DFT results

ZrAuGa (space group F-43m) by DFT (r2SCAN) → theoretical density 9.67 g/cm3, atomization energy per atom 4.63 eV/atom